crystal & space group & system & functional & remark & result \\
\hline
wurtzite CdTe(10-10) & P63mc, No. 186 & film 8.1 angstroms in thickness & r2SCAN+D4 & - & E_surf 0.30 J/m2 \\
ordered W0.5Mo0.5N & P-6m2, No. 187 & neutral W vacancy (VW), pure-element reservoirs, 36-atom supercell & MACE-MPA-0 (machine-learned potential) & - & formation enthalpy 0.08 eV \\
WMo2 & Fmmm & (100) surface, 7.8 Å film & DFT-PBEsol & - & vacuum work function 4.16 eV \\
AlFe2Co3 intermetallic & P-3m1, No. 164 & - & DFT-PBE & doubtful: it includes the strain energy of another functional's geometry & energy relative to the composition-weighted average of FeCo and AlCo in their Pm-3m forms -8.810 meV per atom \\
Mn2NiPtCl8 (manganese nickel platinum chloride) & - & sheet & DFT-PBEsol & not the ground state & electron affinity 5.78 eV \\
ordered Rb0.4K0.6Cl & C2/m, No. 12 & - & PET-MAD-S 1.6 (machine-learned potential) & - & atomic volume 28.3 Å³ per atom \\
Bi2Sb4Se3Te6 & C2/m, No. 12 & - & r2SCAN+D4 & doubtful: it includes the strain energy of another functional's geometry & ΔHf -0.24 eV per atom \\
V12FeCoNi2 intermetallic & Fm-3, No. 202 & - & DFT-PBEsol & - & atomic volume 12.1 Å³ per atom \\